{"compound": "OH-covered Si-terminated CoSi₂(111)", "system": "simulation cell of 1.12 nm² in the surface plane", "method": "RPBE//rev-vdW-DF2", "remark": "not checked against measurements; the surface itself rearranges", "E_f per adsorbate at 13.5 nm⁻² (average, referenced to H₂O(g) and H₂(g)) [eV]": -0.65}
{"compound": "ferroelectric lithium tantalate", "space_group": "R3c", "system": "P atom occupying an O lattice site", "method": "r2SCAN", "phosphorus Bader net charge at a total defect charge of +7 [e]": 3.90, "phosphorus Bader net charge at a total defect charge of +5 [e]": 2.20, "phosphorus Bader net charge at a total defect charge of +3 [e]": 1.29, "phosphorus Bader net charge at a total defect charge of -1 [e]": -1.22}
{"compound": "amorphous InGaZnO_x (In/Ga/Zn molar ratio 3/1/2)", "system": "O atom (bonded to 1 In, 1 Ga and 2 Zn at 1.83 to 2.42 Å), quenched, defect-free, sample ID 6", "method": "r2SCAN", "remark": "such values missed their lab check; a learned potential made the glass; the sign means little, as η is near 1", "¹⁷O quadrupole coupling constant (C_Q) [MHz]": 3.57, "electric-field-gradient (EFG) asymmetry η": 0.93}
{"compound": "silicon-I", "system": "Zn interstitial, spin state with total moment 1 μB for defect charge +1 and 0 μB for defect charge 0", "method": "HISS", "remark": "such values missed their lab check", "vertical optical emission energy, conduction band to defect, charge +1 before capture [eV]": 0.44, "Franck-Condon photoionization energy for electron release from charge 0 [eV]": 0.46, "vertical transition energy for radiative hole capture, initial charge state 0 [eV]": 0.96, "vertical optical ionization energy, hole to the valence band, initial charge state +1 [eV]": 0.98}